CaRu₂ZrO₆ (R32) | PBE | net moment 0.20 μB per atom
VAlO₃ (R3̄) | PBE | net moment 0.40 μB per atom
ZrTaCoSi₂ (I4̄m2), -2% biaxial strain in the (001) plane | PBE | net moment 0.34 μB per atom
Sr₂LaRuO₆ (R3̄), +1.5% biaxial strain in the (11-20) plane | PBE0@PBE | net moment 0.30 μB per atom
MnFeC₂O₆ (R3̄), +3% biaxial strain in the (0001) plane | LDA+U | net moment 0.10 μB per atom
Ni2SeO (P4/mmm) | revPBE (remark: doubtful) | net moment 0.28 μB per atom
FeSi-type MnSi, +1% biaxial strain in the (111) plane | PBE | net moment 0.49 μB per atom [measured: unstrained MnSi (B20, P213): saturation moment per atom 0.2 μB (spontaneous moment per Mn; helimagnetic in zero field)]
MnS (R3̄m), +0.8% biaxial strain in the (0001) plane | PBEsol | net moment 0.00 μB per atom